First-principles data

With rev-vdW-DF2, we obtain for the reaction cyclo[CH(SiCl3)CHCHCHCH]* → cyclo[CH(SiCl2)CHCHCHCH]* + Cl* on Si-terminated IrSi(011) (axes b < a < c) (remark: the barrier may be too low, as DFT didn't follow the whole path) a breaking Si-Cl bond distance at the TS of 2.86 Å, an imaginary frequency of the transition state (magnitude, rigid slab) of 89 1/cm, a net charge on the adsorbate at the saddle point (Bader partitioning) of -1.15 e and a ZPE difference between transition state and initial state of -0.05 eV.

With rev-vdW-DF2, we obtain for the reaction SiCl2N(C(CH3)(NCH(CH3)2))(CH(CH3)2)* → SiClN(C(CH3)(NCH(CH3)2))(CH(CH3)2)* + Cl* on Si-terminated NiSi2(111) a breaking Si-Cl bond distance at the TS of 2.46 Å, an imaginary frequency of the transition state (magnitude, rigid slab) of 73 1/cm, a net charge on the adsorbate at the saddle point (Bader partitioning) of -0.49 e and a ZPE difference between transition state and initial state of 0.01 eV.